r2SCAN predicts that B2Nb5S2 in Cmce has a modulus of the sulfur nuclear quadrupole coupling e²Qq/h of 6.52 MHz and a max. NQR freq. (S) of 3.49 MHz.
r2SCAN+rVV10 predicts that Bi2NSbSr6 in P21/c has a modulus of the antimony nuclear quadrupole coupling e²Qq/h of 85.2 MHz, a max. NQR freq. (Sb) of 23.1 MHz, a zz component of the N electric-field-gradient tensor in its principal axis system of -0.84 ×10²¹ V/m², a η_Q(N) of 0.98, a modulus of the nitrogen nuclear quadrupole coupling e²Qq/h of 0.414 MHz and a max. NQR freq. (N) of 0.412 MHz.
r2SCAN predicts that BiInSc6 in P4/mmm has a modulus of the bismuth nuclear quadrupole coupling e²Qq/h of 14.7 MHz and a max. NQR freq. (Bi) of 2.44 MHz.
r2SCAN+rVV10 predicts that Cs2SrInSb2 in Ibam has a modulus of the strontium nuclear quadrupole coupling e²Qq/h of 26.9 MHz, a max. NQR freq. (Sr) of 4.47 MHz, a zz component of the In electric-field-gradient tensor in its principal axis system of -3.06 ×10²¹ V/m², a η_Q(In) of 0.46, a modulus of the indium nuclear quadrupole coupling e²Qq/h of 57.1 MHz and a max. NQR freq. (In) of 9.36 MHz.